DFT results

At the PET-MAD-S 1.6 (machine-learned potential) level, NaLiZrF₆ in #149 shows a lowest q = 0 optical phonon frequency ν_opt (minus sign if imaginary) of 98.77 cm-1.
At the SevenNet-0 (machine-learned potential) level, Lu₂BiSbO₈ in #5 shows a mean atomic volume of 12.7 Å³ per atom.
At the PBEsol level, LiPbSb in P4/nmm (remark: without LO-TO splitting) shows an ω_max(Γ) of 293 cm-1.
At the PET-OMAD-S (machine-learned potential) level, MgNbRuIr in #216 shows an E_f of -0.42 eV/atom.
According to r2SCAN, Sr₂PtPd₃ in #166 (biaxially strained by -0.8% in the (10-10) plane) has a DOS within ~0.2 eV of EF of 0.448 states/eV per atom, an energy difference ΔE with respect to the unstrained lattice of 1.328 meV atom⁻¹ and an average in-plane stress (tensile positive) of -1.338 GPa.
At the WC level, Mg2Ru3In in Cmmm (remark: without LO-TO splitting) shows an ω_max(Γ) of 337 cm-1.
At the PBEsol level, KSr₂InBr₆ in #146 shows a directionally averaged hole effective mass (harmonic mean) of 6.528 m_0, an isotropic shear modulus μ (Hill approximation) of 5.27 GPa, a Hill Young's modulus EH of 14.44 GPa, a C11 of 28.68 GPa and a C12 of 19.09 GPa.
At the HSE06 level, Au₂CrO₂ in #164 (using the Ag₂CrO₂ cell parameters) shows a net magnetic moment μ of 0.59 μ_B/atom.
At the vdW-DF3-opt1 level, TaNb₂Ru₆Pt₃ in #12 shows a mean atomic volume of 14.7 Å³ per atom.
At the LDA level, HfCl₄ in #121 shows a lowest q = 0 optical phonon frequency ν_opt (minus sign if imaginary) of 71.15 cm-1.
At the PBEsol level, Zr4Sn2CN in P-3m1 shows a B0 of 146 GPa.
According to SevenNet-l3i5 (machine-learned potential), CdHe₂HfF₆ in #225 (using the CdHe₂TiF₆ cell parameters) has a lowest q = 0 optical phonon frequency ν_opt (minus sign if imaginary) of -151.4 cm-1.
At the HISS level, PdPt5Ge3 in Amm2 (remark: doubtful: the cell and its end members may not have kept one structure) shows a ΔE_mix vs. P-62m Pt₂Ge and P-62m Pd₂Ge of -25.42 meV atom⁻¹.
At the PBEsol level, Pt₂Ge₂TeS in #4 (at 5 GPa) shows a computed lowest direct bandgap of 0.808 eV.
At the PBEsol+D3(BJ) level, Cd3Al3Sb3SO2 in Cm (remark: doubtful: it includes the strain energy of another functional's geometry) shows an E_f of -0.55 eV/atom.
According to N12, MgSn₂ in #155 (remark: doubtful) has a DOS within ~0.2 eV of EF of 0.482 states/eV per atom.